{"compound": "TiVZn6", "space_group": "Fm-3m", "method": "r²SCAN", "average volume per atom [Å3/atom]": 14.3}
{"compound": "Bi1 Ga5 Ge2", "space_group": "C2/m", "method": "r²SCAN", "volumetric mass density [g cm⁻³]": 5.64, "E_compound − E_competing phases [meV per atom]": 67, "E_coh per atom [eV/atom]": 2.97, "electronic density of states at the Fermi level N(E_F) [per eV per atom]": 0.01}
{"compound": "Sc3Se5", "space_group": "Cmcm", "method": "r²SCAN+rVV10", "magnetization M [μB/atom]": 0.00}
{"compound": "quartz-type aluminum orthoarsenate", "system": "(01-12) facet", "method": "r²SCAN+rVV10", "surface energy σ [J/m^2]": 0.98}